{"compound": "BaMgSn", "space_group": "P4/nmm, tetragonal", "method": "rev-vdW-DF2", "theoretical E_gap [eV]": 0.00}
{"compound": "Cu2ZnGeTeS3", "space_group": "Cm, monoclinic", "method": "r²SCAN", "K_0 [GPa]": 73}
{"compound": "GaSn9", "space_group": "I-4, tetragonal", "system": "(501) surface plane", "method": "r²SCAN", "E_surf [J/m²]": 0.68}
{"compound": "DyCu2Al2", "space_group": "I4/mmm, tetragonal", "method": "GGA-PBEsol", "calculated density [g/cm^3]": 6.83, "density of states at the Fermi energy [per eV per atom]": 0.49}
{"compound": "NaVMoO6", "space_group": "P1, triclinic", "method": "r2SCAN+rVV10", "calculated density [g/cm^3]": 4.09, "atomization energy per atom [eV/atom]": 5.53}
{"compound": "LiBaSb", "space_group": "P63/mmc, hexagonal", "method": "HSE06 with spin-orbit coupling where it matters", "electron band mass [m_e]": 0.38}
{"compound": "Co17Al15", "space_group": "Fm-3m, cubic", "system": "gap: HSE06, wavelength: 248, period: 100, width: 30, height: 150", "method": "Meep, on r2SCAN", "WGP ER (λ = 248 nm) [dB]": 52.9, "WGP transmission T (λ = 248 nm) [%]": 40}
{"compound": "LiCrO2", "space_group": "Pnma", "method": "r2SCAN+rVV10", "theoretical E_gap [eV]": 2.81}
{"compound": "BeFeF4", "space_group": "Cmcm, orthorhombic", "system": "(110) surface plane", "method": "r2SCAN+rVV10", "E_surf [J/m²]": 0.72}
{"compound": "Pd3PtZn4", "space_group": "I4/mmm, tetragonal", "method": "r²SCAN", "calculated density [g/cm^3]": 11.53, "energy relative to the most stable decomposition products [meV per atom]": -1, "atomization energy per atom [eV/atom]": 3.60, "density of states at the Fermi energy [per eV per atom]": 0.19}
{"compound": "Pt3Te26", "space_group": "C2/m, monoclinic", "system": "(001) surface plane", "method": "r2SCAN+rVV10", "work function φ [eV]": 4.98}
{"compound": "CaNiO3", "space_group": "Cmcm, orthorhombic", "system": "(130) surface plane, spin-paired calculation", "method": "r²SCAN", "E_surf [J/m²]": 1.05}
{"compound": "BaSi2O5", "space_group": "Pnma, orthorhombic", "system": "temperature: 300", "method": "Boltzmann equation in PET-MAD, on a structure that the potential relaxed and DFT didn't", "orientationally averaged κ_ph at room temperature from the BTE with MLIP force constants [W/mK]": 2.39, "κ_L along the highest-κ_L direction (BTE, MLIP, 300 K) [W/mK]": 2.79, "lowest directional lattice thermal conductivity at room temperature from the Boltzmann transport equation with a machine-learning interatomic potential [W/mK]": 1.66, "ratio of largest to smallest principal lattice thermal conductivity at room temperature from the phonon Boltzmann equation with a machine-learnt potential": 1.68, "Tr(κ_L)/3 of the isotope-pure crystal at room temperature from the phonon Boltzmann equation with an ML interatomic potential [W/mK]": 2.40, "average phonon broadening relative to mode frequency at room temperature from the BTE with a machine-learning force field [%]": 3.01}
{"compound": "Zr2Nb3C4O", "space_group": "R-3m, rhombohedral", "method": "r²SCAN", "logarithmic average phonon frequency ω_log in r2SCAN [meV]": 25.1, "r2SCAN London penetration depth λ_L in the clean limit [nm]": 51, "ξ_0 (clean limit, r2SCAN) [nm]": 24, "relative spread of the superconducting gap Δ_k across the Fermi surface in r2SCAN [%]": 27, "r2SCAN-calculated λ × mean-squared phonon energy [meV²]": 1282}
{"compound": "BSb3N", "space_group": "P321", "method": "r²SCAN", "volume per atom [Å³/atom]": 23.1}
{"compound": "β-BaB2O4", "method": "HSE", "static dielectric constant κ": 8.2, "lab value": "static permittivity = 6.7 (β, in the basal plane, constant stress)"}